DFT results

When a Mg_In-C_O pair in cubic indium oxide is calculated with PBE0 (remark: C_O–Mg_In(+5) may not be converged; C_O–Mg_In(+3) has rearranged away from the named sites), the ε(5+/3+) − Ev is 2.30 eV. When the Zr_Ca defect in Ca2Zr3O8 [C2/m, #12] is calculated with r²SCAN with HSE06 band edges (remark: further charges may be stable), the ε(2+/1+) − Ev is 4.55 eV and the Ec − ε(2+/1+) is 0.85 eV.